Task: estimate the rev-vdW-DF2 on r²SCAN+rVV10 geometries result for one Hf atom on suspended single-layer 1T-PtSe2 with a closest-spaced pair of V_Se, one per face (remark: not checked against measurements; a lower state that displaces an atom of the sheet isn't counted).
Answer: barrier to pass through the sheet from its deepest site 1.20 eV

Task: estimate the rev-vdW-DF2 on r²SCAN+rVV10 geometries result for single gallium adatom on suspended monolayer SnS2 (1T polytype) without defects (remark: not checked against measurements).
Answer: barrier to pass through the sheet from its deepest site 3.47 eV

Task: estimate the r²SCAN+rVV10 result for isolated Nb atom on substrate-free 1H-MoS2 single layer with two side-by-side through-thickness S divacancies (remark: not checked against measurements; leaving the opening costs more; a lower state that displaces an atom of the sheet isn't counted).
Answer: barrier to pass through the sheet from its deepest site 2.22 eV

Q: What does RPBE on r²SCAN+rVV10 geometries give for single Ta atom on freestanding pristine monolayer 1H-WS2 (remark: not checked against measurements; assumes that the spin changes freely; a lower state that displaces an atom of the sheet isn't counted)?
A: The barrier to pass through the sheet from its deepest site is 2.93 eV.

Q: What does HSE06+rVV10 on r²SCAN+rVV10 geometries give for Cr adatom on a free-standing GaSe monolayer containing a single top-layer Se vacancy (remark: not checked against measurements; the highest hop lies on one face, not in the crossing; leaving the opening costs more)?
A: The barrier to pass through the sheet from its deepest site is 1.62 eV.

Q: What does HSE06+rVV10 on r²SCAN+rVV10 geometries give for one ruthenium atom on free-standing monolayer 1H-MoSe2 with oxygen in place of one selenium of the upper face (remark: not checked against measurements; assumes that the spin changes freely)?
A: The barrier to pass through the sheet from its deepest site is 1.64 eV.

Q: What does HSE06+rVV10 on r²SCAN+rVV10 geometries give for single yttrium adatom on suspended monolayer PtS2 (1T polytype) without defects (remark: not checked against measurements)?
A: The barrier to pass through the sheet from its deepest site is 3.10 eV.

Task: estimate the RPBE on r²SCAN+rVV10 geometries result for Ni adatom on a free-standing GaSe monolayer containing a single top-layer Se vacancy (remark: not checked against measurements).
Answer: barrier to pass through the sheet from its deepest site 2.33 eV

Q: What does RPBE on rev-vdW-DF2 geometries give for single Ir atom on freestanding pristine monolayer 1H-TaS2 (remark: not checked against measurements)?
A: The barrier to pass through the sheet from its deepest site is 3.25 eV.

Task: estimate the RPBE on r²SCAN+rVV10 geometries result for isolated Mo atom on a suspended pristine GaS monolayer (remark: not checked against measurements; the top is a crossing of two electronic states; the highest hop lies on one face, not in the crossing; assumes that the spin changes freely).
Answer: barrier to pass through the sheet from its deepest site 2.45 eV

Q: What does rev-vdW-DF2 on r²SCAN+rVV10 geometries give for one In atom on free-standing monolayer 1H-WSe2 with one W vacancy (remark: not checked against measurements; leaving the opening costs more)?
A: The barrier to pass through the sheet from its deepest site is 1.35 eV.

Task: estimate the HSE06+rVV10 on r²SCAN+rVV10 geometries result for one Nb atom on free-standing monolayer 1T-PtS2 with one S vacancy in the upper face (remark: not checked against measurements; assumes that the spin changes freely; a lower state that displaces an atom of the sheet isn't counted).
Answer: barrier to pass through the sheet from its deepest site 1.78 eV

Task: estimate the rev-vdW-DF2 on r²SCAN+rVV10 geometries result for isolated Ir atom on a suspended pristine GaSe monolayer (remark: not checked against measurements; may not be converged; assumes that the spin changes freely).
Answer: barrier to pass through the sheet from its deepest site 3.81 eV

Task: estimate the r²SCAN+rVV10 result for an isolated Al atom on unsupported graphene with a carbon divacancy (remark: not checked against measurements; leaving the opening costs more).
Answer: barrier to pass through the sheet from its deepest site 3.76 eV

Q: What does HSE06+rVV10 on r²SCAN+rVV10 geometries give for one Au atom on free-standing monolayer 1H-MoS2 with a 21.8° tilt boundary of pentagons and heptagons, with S-S bonds (remark: not checked against measurements)?
A: The barrier to pass through the sheet from its deepest site is 1.14 eV.

Task: estimate the rev-vdW-DF2 on r²SCAN+rVV10 geometries result for Ti adatom on a free-standing GaSe monolayer containing a single top-layer Se vacancy (remark: not checked against measurements; may not be converged; leaving the opening costs more; a lower state that displaces an atom of the sheet isn't counted).
Answer: barrier to pass through the sheet from its deepest site 1.89 eV

Q: What does RPBE on r²SCAN+rVV10 geometries give for individual Rh atom on a free-standing 1H-MoSe2 membrane with a single-atom Mo vacancy (remark: not checked against measurements; leaving the opening costs more)?
A: The barrier to pass through the sheet from its deepest site is 3.78 eV.

Task: estimate the HSE06+rVV10 on r²SCAN+rVV10 geometries result for one Zn atom on free-standing monolayer 1T-PtS2 with two S vacancies, one in each face and as close as they can be (remark: not checked against measurements; the empty opening is metastable).
Answer: barrier to pass through the sheet from its deepest site 0.97 eV

Q: What does rev-vdW-DF2 on r²SCAN+rVV10 geometries give for one Rh adatom on free-standing monolayer 1H-MoS2 with a 21.8° pentagon-heptagon tilt boundary containing S-S bonds (remark: not checked against measurements; assumes that the spin changes freely; leaving the opening costs more)?
A: The barrier to pass through the sheet from its deepest site is 1.76 eV.

Task: estimate the RPBE on r²SCAN+rVV10 geometries result for isolated Rh atom on a suspended pristine GaSe monolayer (remark: not checked against measurements).
Answer: barrier to pass through the sheet from its deepest site 2.10 eV

Task: estimate the RPBE on r²SCAN+rVV10 geometries result for one Y atom on free-standing pristine monolayer InSe (remark: not checked against measurements; a lower state that displaces an atom of the sheet isn't counted).
Answer: barrier to pass through the sheet from its deepest site 2.60 eV

Task: estimate the HSE06+rVV10 on r²SCAN+rVV10 geometries result for one In atom on free-standing monolayer graphene with three missing atoms forming a trivacancy (remark: not checked against measurements; leaving the opening costs more).
Answer: barrier to pass through the sheet from its deepest site 1.11 eV

Task: estimate the rev-vdW-DF2 on r²SCAN+rVV10 geometries result for one Sn atom on free-standing monolayer 1H-MoS2 with one Mo vacancy (remark: not checked against measurements; leaving the opening costs more).
Answer: barrier to pass through the sheet from its deepest site 1.60 eV

Q: What does r²SCAN+rVV10 give for Mo adatom on a free-standing InSe monolayer containing a single top-layer Se vacancy (remark: not checked against measurements; the highest hop lies on one face, not in the crossing; leaving the opening costs more)?
A: The barrier to pass through the sheet from its deepest site is 3.01 eV.

Q: What does rev-vdW-DF2 on r²SCAN+rVV10 geometries give for one Zr atom on free-standing pristine monolayer 1T-PtS2 (remark: not checked against measurements)?
A: The barrier to pass through the sheet from its deepest site is 2.81 eV.

Q: What does HSE06+rVV10 on r²SCAN+rVV10 geometries give for isolated Fe atom on a suspended pristine InSe monolayer (remark: not checked against measurements; may not be converged; assumes that the spin changes freely)?
A: The barrier to pass through the sheet from its deepest site is 1.02 eV.

Task: estimate the RPBE on r²SCAN+rVV10 geometries result for isolated Pt atom on a suspended pristine GaS monolayer (remark: not checked against measurements).
Answer: barrier to pass through the sheet from its deepest site 2.60 eV

Q: What does RPBE on r²SCAN+rVV10 geometries give for single scandium adatom on suspended monolayer PtS2 (1T polytype) without defects (remark: not checked against measurements)?
A: The barrier to pass through the sheet from its deepest site is 2.25 eV.

Q: What does r²SCAN+rVV10 give for one Ni atom on free-standing monolayer 1H-WSe2 with two neighbouring empty Se columns (remark: not checked against measurements; assumes that the spin changes freely; leaving the opening costs more)?
A: The barrier to pass through the sheet from its deepest site is 1.04 eV.

Task: estimate the r²SCAN+rVV10 result for one Cd atom on free-standing graphene with a trivacancy (remark: not checked against measurements; leaving the opening costs more).
Answer: barrier to pass through the sheet from its deepest site 0.42 eV

Task: estimate the r²SCAN+rVV10 result for single Hf atom on freestanding pristine monolayer 1H-MoS2 (remark: not checked against measurements; assumes that the spin changes freely; a lower state that displaces an atom of the sheet isn't counted).
Answer: barrier to pass through the sheet from its deepest site 2.62 eV

Task: estimate the HSE06+rVV10 on r²SCAN+rVV10 geometries result for individual Au atom on a free-standing 1H-WSe2 membrane with a single-atom W vacancy (remark: not checked against measurements; leaving the opening costs more).
Answer: barrier to pass through the sheet from its deepest site 0.29 eV